When substitutional yttrium on an titanium site in a-TiN (averaged over the different sites) is calculated with r²SCAN (remark: not checked against measurements; a learned potential made the glass), the energy of substitution with Y and Ti chemical potentials taken from the bulk elements is 0.46 eV. We ran r²SCAN+rVV10 on rescaled rev-vdW-DF2 geometries on one nitrogen atom incorporated on the silicon sublattice of TiSi at 5.0 Å below the Si/Ti-terminated (210) face (axes b < c < a) (remark: the same calculation in rev-vdW-DF2 missed its lab check on pure metals) and found that its substitutional impurity formation energy (μ_N set by gaseous NH₃ minus 3/2 H₂, μ_Si by bulk solid Si) is 1.54 eV. When P in place of one Si atom 4.9 Å below the Ni/Si-terminated NiSi(111) surface (axes b < a < c) is calculated with rev-vdW-DF2 (remark: this method missed its lab check on pure metals), the substitutional impurity formation energy (μ_P set by gaseous PH₃ minus 3/2 H₂, μ_Si by bulk solid Si) is -0.16 eV. We ran r²SCAN+rVV10 on rescaled rev-vdW-DF2 geometries on Cu_Si in WSi₂(112) (tetragonal phase, Si termination, depth 0.5 Å) (remark: the same calculation in rev-vdW-DF2 missed its lab check on pure metals) and found that its substitution energy E_sub (Cu on the Si site, elemental solid reference states) is 0.33 eV and its segregation energy ΔE_seg referenced to a like site 4.4 Å beneath the surface (negative values favour this site) is -1.28 eV. When one germanium atom incorporated on the aluminum sublattice of RuAl at 2.1 Å below the Al/Ru-terminated (110) face is calculated with rev-vdW-DF2 (remark: this method missed its lab check on pure metals), the substitution energy E_sub (Ge on the Al site, elemental solid reference states) is 0.52 eV and the segregation energy ΔE_seg referenced to a like site 4.2 Å beneath the surface (negative values favour this site) is 0.02 eV. We ran r²SCAN+rVV10 on rescaled rev-vdW-DF2 geometries on a substitutional silicon impurity on a host site 2.2 Å below the stepped (211) face of iridium (remark: the same calculation in rev-vdW-DF2 missed its lab check on pure metals) and found that its substitution energy E_sub (Si on the Ir site, elemental solid reference states) is -0.89 eV and its segregation energy ΔE_seg referenced to a like site 4.6 Å beneath the surface (negative values favour this site) is -0.60 eV. We ran RPBE on rescaled rev-vdW-DF2 geometries on the Al-terminated Al₃Ta(110) slab with Sb substituted at one Al site 1.1 Å below the surface (optimized geometry has Sb off its nominal site) (remark: the same calculation in rev-vdW-DF2 missed its lab check on pure metals) and found that its substitutional impurity formation energy (μ_Sb set by gaseous SbH₃ minus 3/2 H₂, μ_Al by bulk solid Al) is -0.22 eV and its segregation energy ΔE_seg referenced to a like site 4.0 Å beneath the surface (negative values favour this site) is -1.16 eV. When Rh(111) with one Rh atom 2.2 Å below the surface replaced by Ge is calculated with RPBE on rescaled rev-vdW-DF2 geometries (remark: the same calculation in rev-vdW-DF2 missed its lab check on pure metals), the substitution energy E_sub (Ge on the Rh site, elemental solid reference states) is -0.84 eV and the segregation energy ΔE_seg referenced to a like site 4.3 Å beneath the surface (negative values favour this site) is -0.27 eV.